DFT results

Within GGA-PBEsol, tetragonal SrCa2AgN (P4/mmm, tetragonal) is found to have a product of resistivity and electron mean free path in the ab plane of 21.61 10⁻¹⁶ Ω m², a bulk resistivity × MFP, c direction of 20.74 10⁻¹⁶ Ω m², a Poisson's ratio (Voigt–Reuss–Hill average) of 0.256, a longitudinal wave speed c_L in a polycrystal of 4.646 km s⁻¹, a shear sound speed (polycrystalline) of 2.662 km s⁻¹ and an elastic Debye temperature θ_D of 305.1 K.
Within GGA-PBEsol, rhombohedral ZnLaPtAu (R3m, rhombohedral) (at the lattice parameters of MgLaPtAu) is found to have a product of resistivity and electron mean free path in the ab plane of 13.17 10⁻¹⁶ Ω m² and a bulk resistivity × MFP, c direction of 25.01 10⁻¹⁶ Ω m².
Within r²SCAN, tetragonal ScAuAg (I4mm, tetragonal) is found to have a product of resistivity and electron mean free path in the ab plane of 16.00 10⁻¹⁶ Ω m² and a bulk resistivity × MFP, c direction of 17.91 10⁻¹⁶ Ω m².
Within GGA-PBEsol, hexagonal La2AuSi3 (P-6m2, hexagonal) is found to have a product of resistivity and electron mean free path in the ab plane of 13.16 10⁻¹⁶ Ω m², a bulk resistivity × MFP, c direction of 48.34 10⁻¹⁶ Ω m², a Poisson's ratio (Voigt–Reuss–Hill average) of 0.306, a longitudinal wave speed c_L in a polycrystal of 4.595 km s⁻¹, a shear sound speed (polycrystalline) of 2.429 km s⁻¹ and an elastic Debye temperature θ_D of 289.1 K.
Within r²SCAN, tetragonal PdAu2Zn (I-4m2, tetragonal) is found to have a product of resistivity and electron mean free path in the ab plane of 14.40 10⁻¹⁶ Ω m² and a bulk resistivity × MFP, c direction of 7.416 10⁻¹⁶ Ω m².
Within GGA-PBEsol, tetragonal AgAl (P4/mmm, tetragonal) is found to have a product of resistivity and electron mean free path in the ab plane of 8.049 10⁻¹⁶ Ω m² and a bulk resistivity × MFP, c direction of 8.110 10⁻¹⁶ Ω m².
tetragonal Ni2ScGe2 (I4/mmm, tetragonal) was studied in GGA-PBEsol, where its product of resistivity and electron mean free path in the ab plane equals 11.43 10⁻¹⁶ Ω m², its bulk resistivity × MFP, c direction equals 6.746 10⁻¹⁶ Ω m², its Poisson's ratio (Voigt–Reuss–Hill average) equals 0.354, its longitudinal wave speed c_L in a polycrystal equals 5.289 km s⁻¹, its shear sound speed (polycrystalline) equals 2.514 km s⁻¹ and its elastic Debye temperature θ_D equals 344.2 K.
Within GGA-PBEsol, YCu2Al3 (P6/mmm) is found to have a product of resistivity and electron mean free path in the ab plane of 16.01 10⁻¹⁶ Ω m², a bulk resistivity × MFP, c direction of 22.34 10⁻¹⁶ Ω m², a Poisson's ratio (Voigt–Reuss–Hill average) of 0.218, a longitudinal wave speed c_L in a polycrystal of 6.383 km s⁻¹, a shear sound speed (polycrystalline) of 3.831 km s⁻¹ and an elastic Debye temperature θ_D of 498.4 K.